First-principles data

[hybrid DFT (HSE06)] AlNb2W3 (P4/mmm): density of states within about 0.2 eV of the Fermi level = 0.530 states/eV per atom, shear modulus (Hill average) = 92.31 GPa, Young's modulus (Hill average) = 244.8 GPa, elastic constant C11 = 355.0 GPa, elastic constant C12 = 187.0 GPa, elastic constant C13 = 148.4 GPa
[WC] MAX-phase InZr2N, uniaxial strain ε = +0.75% along [0001]: density of states within about 0.2 eV of the Fermi level = 0.408 states/eV per atom
[optB88-vdW] TiWSi2 (P2_1/m): density of states within about 0.2 eV of the Fermi level = 0.540 states/eV per atom
[DFT (r2SCAN)] Ca2ZnCd3Ga2Al2 (C2): density of states within about 0.2 eV of the Fermi level = 0.319 states/eV per atom
[DFT (LDA)] Pd5Pt (P-6m2), lattice parameters set to PtAg5 values: density of states within about 0.2 eV of the Fermi level = 2.549 states/eV per atom
[HISS] PbSi2CGe2 (P3m1): density of states within about 0.2 eV of the Fermi level = 0.016 states/eV per atom, shear modulus (Hill average) = 68.37 GPa, Young's modulus (Hill average) = 165.2 GPa, elastic constant C11 = 197.2 GPa, elastic constant C12 = 47.70 GPa, elastic constant C13 = 34.90 GPa
[r²SCAN+rVV10] GaNiRuSc (F-43m), lattice parameters set to ScRuNiAl values: density of states within about 0.2 eV of the Fermi level = 0.254 states/eV per atom, mean Fermi velocity = 3.915 10⁵ m/s, largest spin moment on one atom = 0.000 μB
[LDA (VWN)] Zr5Ta3 (P4/mmm), lattice parameters set to Ta3Nb5 values: density of states within about 0.2 eV of the Fermi level = 1.555 states/eV per atom
[SOGGA] Au2Y3 (Cmmm), lattice parameters set to Y3Cu2 values: density of states within about 0.2 eV of the Fermi level = 0.962 states/eV per atom
[hybrid DFT (HSE06)] V2W3C5 (Amm2): density of states within about 0.2 eV of the Fermi level = 0.479 states/eV per atom
[hybrid DFT (HSE06)] AlPtAuMg (F-43m), lattice parameters set to MgRhPtAl values: density of states within about 0.2 eV of the Fermi level = 0.220 states/eV per atom, mean Fermi velocity = 14.13 10⁵ m/s
[LAK] Ge7C (Amm2): density of states within about 0.2 eV of the Fermi level = 0.080 states/eV per atom
[DFT (r2SCAN)] ZnPtY2 (P4/mmm): density of states within about 0.2 eV of the Fermi level = 0.503 states/eV per atom, mean Fermi velocity = 5.705 10⁵ m/s
[hybrid DFT (HSE06)] GaPdLaCa (F-43m): density of states within about 0.2 eV of the Fermi level = 0.604 states/eV per atom, mean Fermi velocity = 5.020 10⁵ m/s, shear modulus (Hill average) = 18.68 GPa, Young's modulus (Hill average) = 50.38 GPa, elastic constant C11 = 72.16 GPa, elastic constant C12 = 47.19 GPa
[BLYP] HfTiAg (P4/nmm): density of states within about 0.2 eV of the Fermi level = 0.764 states/eV per atom
[r²SCAN-L] SrNi2Si2N (I4/mmm), +1% uniaxial strain along [100]: density of states within about 0.2 eV of the Fermi level = 0.343 states/eV per atom, energy relative to the unstrained cell = 0.506 meV/atom, uniaxial stress, positive in tension = 1.310 GPa
[DFT (r2SCAN)] NiCoRuW (Pmmm), +3% biaxial (001) strain at constant perpendicular cell length: density of states within about 0.2 eV of the Fermi level = 0.688 states/eV per atom, mean Fermi velocity = 3.486 10⁵ m/s, spin polarisation near the Fermi level = 23.08 %, largest spin moment on one atom = 1.492 μB, energy relative to the unstrained cell = 40.02 meV/atom, mean in-plane stress, positive in tension = 15.65 GPa
[DFT-PBEsol] Al2AgB6 (P6/mmm): density of states within about 0.2 eV of the Fermi level = 0.193 states/eV per atom
[hybrid DFT (HSE06)] gamma''-Ni3Nb: density of states within about 0.2 eV of the Fermi level = 0.280 states/eV per atom, mean Fermi velocity = 5.938 10⁵ m/s
[hybrid DFT (HSE06)] VTe2 (P-3m1): density of states within about 0.2 eV of the Fermi level = 0.389 states/eV per atom, spin polarisation near the Fermi level = 35.29 %, largest spin moment on one atom = 1.943 μB
[DFT (LDA)] V2TiSiC4 (P3m1), lattice parameters set to TiMo2SiC4 values: density of states within about 0.2 eV of the Fermi level = 0.523 states/eV per atom
[hybrid DFT (HSE06)] CuAsTe (Pmn2_1): density of states within about 0.2 eV of the Fermi level = 0.372 states/eV per atom
[hybrid DFT (HSE06)] Zn2LaMgGe2 (P-3m1): density of states within about 0.2 eV of the Fermi level = 0.257 states/eV per atom
[hybrid DFT (HSE06)] Sc4SiSe3 (I4/mmm), uniaxial strain ε = +2% along [100]: density of states within about 0.2 eV of the Fermi level = 0.328 states/eV per atom, energy relative to the unstrained cell = 4.745 meV/atom, uniaxial stress, positive in tension = 3.611 GPa